Simulation summary

1. intermetallic PtCuAl2 in P3m1: PET-MAD-S 1.6 (machine-learned potential) polycrystalline shear modulus in the Voigt-Reuss-Hill approximation 49.06 GPa, E_Hill 130.0 GPa, single-crystal elastic constant C11 166.2 GPa, single-crystal elastic constant C12 85.48 GPa, single-crystal elastic constant C13 93.24 GPa, single-crystal elastic constant C33 264.9 GPa
2. intermetallic RhNiAl2 in P4/mmm: WC (remark: doubtful: it includes the strain energy of another functional's geometry) formation energy per atom -0.86 eV atom⁻¹